Task: estimate the harmonic transition-state theory on rev-vdW-DF2 result for the reaction Ni(CH2CHCH2)(Cp)* + H* → Ni(Cp)* + CH3CHCH2* on Al/Ni-terminated NiAl(110) precovered with 10.7 H per nm² (lateral cell area: 0.94 nm²) (remark: this method missed its lab check on clean surfaces' barriers; the path may rise further; only an estimate, as no saddle converged; may be too fast, as any rise to the separated fragments isn't counted).
Answer: log10 of the site-normalized forward rate constant in s⁻¹ at unit coverages, 200 °C 9.0, log10 of the site-normalized forward rate constant in s⁻¹ at unit coverages, 300 °C 9.5 and log10 of the site-normalized forward rate constant in s⁻¹ at unit coverages, 400 °C 9.9

Q: What does harmonic transition-state theory on rev-vdW-DF2 give for the reaction HMe-amd* → Me-amd* + H* on Al/Cu-terminated θ-CuAl2(101) (HMe-amd: N,N'-dimethylacetamidine, Me-amd: N,N'-dimethylacetamidinate) (remark: this method missed its lab check on barriers)?
A: The log10 k_fwd (s⁻¹) at 200 °C is 6.3, the log10 k_fwd (s⁻¹) at 300 °C is 7.3, the log10 k_fwd (s⁻¹) at 400 °C is 8.0, the 300 °C reverse rate constant per site at unit coverages, log10(k/s⁻¹) is 3.1 and the base-10 logarithm of the reactive sticking coefficient at 300 °C is 0.0.

Q: What does harmonic transition-state theory on RPBE//rev-vdW-DF2 give for the dissociation of adsorbed CHOH into adsorbed COH and H on Si/Ti-terminated C54 TiSi₂(131) (a < b < c setting)?
A: The log10 k_fwd (s⁻¹) at 200 °C is 4.5, the log10 k_fwd (s⁻¹) at 300 °C is 6.0, the log10 k_fwd (s⁻¹) at 400 °C is 7.0 and the 300 °C reverse rate constant per site at unit coverages, log10(k/s⁻¹) is 8.6.

Q: What does harmonic transition-state theory on rev-vdW-DF2 give for the decomposition of Nb(CH₃)₃Cl₂* to Nb(CH₃)₃Cl* + Cl* over silicon-terminated NbSi₂(101̄2) with preadsorbed iodine (5.2 atoms/nm²) (lateral cell area: 1.53 nm²) (remark: this method missed its lab check on clean surfaces' barriers; the surface itself rearranges; the layer rearranges into a higher form than its reference, and a lower one may exist; may be too fast, as any rise to the separated fragments isn't counted)?
A: The log10 k_fwd (s⁻¹) at 200 °C is -12.3, the log10 k_fwd (s⁻¹) at 300 °C is -8.9, the log10 k_fwd (s⁻¹) at 400 °C is -6.5 and the log₁₀ of the reaction probability per gas-surface collision at 300 °C, without blocking by the layer is -20.3.

Task: estimate the harmonic transition-state theory on RPBE//rev-vdW-DF2 result for the reaction Al(N(CH3)2)3* → Al(N(CH3)2)2* + N(CH3)2* on Al/Sc-terminated Al3Sc(111) precovered with 2.5 (Cp) per nm² (2.03 nm² cell) (remark: the surface itself rearranges; may be too fast, as any rise to the separated fragments isn't counted; the reactant is unbound in this method, so this means little).
Answer: log10 k_fwd (s⁻¹) at 200 °C 7.0, log10 k_fwd (s⁻¹) at 300 °C 8.1 and log10 k_fwd (s⁻¹) at 400 °C 8.9

Q: What does harmonic transition-state theory on RPBE//rev-vdW-DF2 give for the reaction (Cp)* → cyclo[CCHCHCHCH]* + H* on Si-terminated NiSi2(111) precovered with 7.8 O per nm² (lateral cell area: 1.15 nm²) (remark: the surface itself rearranges; the layer rearranges into a lower form than its reference; the layer has a lower arrangement that the search missed; counts from the reactant's rearranged layer; the search may have missed a lower arrangement of the layer; may include a further rebuilding of the surface; may be too fast, as any rise to the separated fragments isn't counted)?
A: The log10 k_fwd (s⁻¹) at 200 °C is -2.0, the log10 k_fwd (s⁻¹) at 300 °C is 0.7 and the log10 k_fwd (s⁻¹) at 400 °C is 2.6.

Task: estimate the harmonic transition-state theory on RPBE//rev-vdW-DF2 result for the reaction MoO2I* → MoO2* + I* on Si-terminated Mo5Si3(110) (remark: an earlier saddle may be higher; no saddle, and the path may rise further).
Answer: log10 k_fwd (s⁻¹) at 200 °C 12.2, log10 k_fwd (s⁻¹) at 300 °C 12.4, log10 k_fwd (s⁻¹) at 400 °C 12.5 and 300 °C reverse rate constant per site at unit coverages, log10(k/s⁻¹) 9.7

Q: What does harmonic transition-state theory on optB88-vdW//rev-vdW-DF2 give for the reaction Ru(cymene)(tmm)* → Ru(cymene)* + tmm* on Ru(0001) precovered with 5.0 H per nm² (1.59 nm² cell, cymene: p-cymene, tmm: trimethylenemethane) (remark: the same calculation in rev-vdW-DF2 missed its lab check on clean surfaces' barriers; the search may have missed a lower arrangement of the layer; DFT didn't follow the whole path; may be too fast, as any rise to the separated fragments isn't counted)?
A: The log10 k_fwd (s⁻¹) at 200 °C is 5.3, the log10 k_fwd (s⁻¹) at 300 °C is 6.7 and the log10 k_fwd (s⁻¹) at 400 °C is 7.6.